ordered MgIn1.75Al0.25 [P-3m1, no. 164] by DFT-r2SCAN → elastic constant (C11) 56.2 GPa, elastic constant (C12) 34.4 GPa, elastic constant (C13) 45.0 GPa, elastic constant (C33) 66.4 GPa, elastic constant (C44) 19.3 GPa, elastic constant (C14) -0.5 GPa
C18H13ClN2O [P-1, no. 2] by r2SCAN+rVV10 → volume 10 Å³/atom
ordered Ba0.25Sr0.375Ca0.375 [Pmmm, no. 47] by DFT-r2SCAN → field gradient Vzz (Ba) -1.04 ×10²¹ V/m², field gradient's asymmetry (Ba) 0.79, quadrupole coupling size (Ba) 5.91 MHz, highest NQR line (Ba) 3.24 MHz
WNiIr2 [Pmmm, no. 47] by DFT-r2SCAN → states at the Fermi level per eV per atom of its element (W 5d) 0.48, states at the Fermi level per eV per atom of its element (Ni 3d) 1.32, states at the Fermi level per eV per atom of its element (Ir 5d) 0.67
lanthanum orthoborate (LaBO3) [Cmcm, no. 63] by DFT-r2SCAN → distance to the next valence band 0.09 eV
CsPbMnCl6 [P1] by r2SCAN+U+rVV10 → electron mass (along b) 1.1 m_e, electron mass (at 4° from a) 7.3 m_e, electron mass (at 4° from the normal to the ab plane) 19 m_e
La3TiBi5 [P6_3/mcm, no. 193] by r2SCAN+rVV10 → states at the Fermi level 0.33 per eV per atom
Cs2IrCl5F [I4mm, no. 107] by r2SCAN+rVV10 → net moment 0.1 μB/atom